At the DFT-r2SCAN level, Ni2GeSi (Pmc21, #26) shows a net magnetization of 0.00 Bohr magnetons per atom.
At the r²SCAN+rVV10 level, a (01-11) slab of Pt2B (platinum boride) (P-3m1, #164) shows a surface energy γ of 1.61 J m-2.
According to DFT-r2SCAN, a (001) slab of Sr2Sc5In3O2 (strontium scandium indium oxide) (I4/mmm, #139) has a work function of 2.13 eV.
According to DFT-r2SCAN, a (101) slab of Mn3Co intermetallic (P4/mmm, #123) has a surface energy γ of 2.17 J m-2.
At the BEEF-vdW level, TiZnGa2 intermetallic (P4/mmm, #123) shows a net magnetization of 0.00 Bohr magnetons per atom.
At the DFT-r2SCAN level, Pb2Ti3O8 (lead titanium oxide) (C2/m, #12) shows an average surface energy of the equilibrium crystal shape of 0.27 J m-2, a largest {hkl} Wulff area fraction of 63 %, a flatness of the equilibrium crystal habit of 4.01, a Wulff shape elongation of 1.05, a sphericity of the Wulff shape of 0.62 and an E_form (5 nm NP) of -2.657 eV/atom.
At the DFT-r2SCAN level, a (391) slab of Cr2RhO6 (chromium rhodium oxide) (Cmmm, #65) shows a surface energy γ of 1.32 J m-2.
At the r²SCAN+rVV10 level, ScGaO3 (scandium gallium oxide) (C2/m, #12) shows an E_form of -3.02 eV/atom.
According to DFT-r2SCAN, a (100) slab of In3(PO4)2 (I-43d, #220) has a work function of 5.62 eV.
According to DFT-r2SCAN, CoO2 (cobalt oxide) (P42/mnm, #136) has a largest atomic magnetic moment of 0.55 μB, a magnetization of 0.46 T, an absolute value of the spin polarization at E_F of 98 % and an energy of the lowest non-ferromagnetic order relative to the ferromagnetic state of 66 meV per magnetic atom.
At the QSGW level, PbTiO4 (Pca21) shows a minimum direct band gap (QSGW) of 3.45 eV.
At the DFT-r2SCAN level, Fe5Pt3 (P4/mmm) shows an E_form of -0.12 eV/atom.
At the DFT-HSE06 level, ZnGa2TiN4 (zinc gallium titanium nitride) (Pmn21, #31) shows a net magnetization of 0.00 Bohr magnetons per atom.
At the DFT-r2SCAN level, Lu3Si6N11 (P4bm, #100) shows an E_form of -1.49 eV/atom.
At the DFT-HSE06 level, LiSbS2 (Pnma, #62) shows a V/N of 22.2 Å³ per atom.
According to derived from HSE06, and from the study of a defect (r²SCAN, against HSE06's band edges), a Zr-for-Ta substitution in Ta2O5 (tantalum oxide) (I-4, #82) has an energy separation between the dopant's acceptor level and the closer band edge of 1.02 eV.
At the DFT-r2SCAN level, RaAgAuGeS4 (P21, #4) shows a V/N of 25.6 Å³ per atom.
At the DFT-r2SCAN level, Zr2TiC3 (C2/m) shows a V/N of 12.1 Å³ per atom.
According to RPBE, a (0001) slab of Na2Hg3In intermetallic (P-6m2, #187) (remark: relaxed again to a c axis 9% longer than its try's) has an adsorption energy of atomic oxygen at the GGA-RPBE level of 0.57 eV, an E_ads of CO (RPBE) of -0.18 eV and a ΔE(*O) − ΔE(*CO) (GGA-RPBE) of 0.75 eV.
At the r²SCAN+rVV10 level, Ba2PtSi2O7 (P-421m, #113) shows a V/N of 15.6 Å³ per atom.
According to DFT-r2SCAN, FeCr2O4 (I41/amd) has an E_form of -2.14 eV/atom. Experiment gives FeCr2O4 (chromite, Fd-3m) a formation enthalpy of -1444.7 kJ/mol (298 K).
At the r²SCAN+rVV10 level, PdW4Mo3S14 (R3) shows a rigidity modulus of 34 GPa and a modulus of elasticity in tension of 88 GPa.
At the DFT-r2SCAN level, the (011) surface of ReFeP (Pnma) (no spin) shows a work function of 4.71 eV.
At the DFT-r2SCAN level, the (001) surface of orthorhombic SrSnO3 (Pnma) shows a surface energy γ of 1.33 J m-2.
At the DFT-r2SCAN level, Hf21C15Bi12O (P31m, #157) (non-spin-polarized) shows a ρ of 11.91 g/cm^3, an energy of cohesion of 6.55 eV/atom and a DOS at E_F of 0.244 per eV per atom.
According to DFT-HSE06, Rb2Si4O9 (P-62m, #189) has a calculated E_g of 5.04 eV.
At the PET-MAD, by classical dynamics level, Rb3Y18Sn4Se17 (C2/m) (temperature: 1200) shows an average coefficient of linear thermal expansion between 300 K and 1200 K from MD simulations using a universal machine-learning potential of 16.0 ×10⁻⁶ K⁻¹.
At the DFT-r2SCAN level, V3S (P42/nbc) shows a bulk modulus B_0 of 215 GPa.
According to r²SCAN+D4, a neutral Se vacancy in Pt2GaGeSe8 (P2/m) has a M_tot(with vacancy) − M_tot(pristine) of 0.00 μB.
According to DFT-r2SCAN, CsOs16Si14Sb2 (P4/mmm) has a bulk modulus B_0 of 130 GPa.
According to DFT-r2SCAN, Mo24Se31 (molybdenum selenide) (P-1, #2) has a V/N of 21.9 Å³ per atom.
At the DFT-r2SCAN level, LiSc8(NH)(NH2)3F20 (P1, #1) shows an energy gain upon hole self-trapping of 1.57 eV and a self-trapped hole (STH) level above E_v of 3.07 eV.